DFT results

| Crystal | Space group | System | Functional | Distance from the Pt atom to its nearest neighbour, N (charge +3) [Å] | Displacement of the Pt atom from the lattice site (charge +3) [Å] | Distance from the Pt atom to its nearest neighbour, N (charge +2) [Å] | Displacement of the Pt atom from the lattice site (charge +2) [Å] | Distance from the Pt atom to its nearest neighbour, N (charge +1) [Å] | Displacement of the Pt atom from the lattice site (charge +1) [Å] |
|---|---|---|---|---|---|---|---|---|---|
| wurtzite AlN | P63mc | Pt on Al's site | DD-RSH-CAM | 1.90 | 0.14 | 1.96 | 0.16 | 2.00 | 0.11 |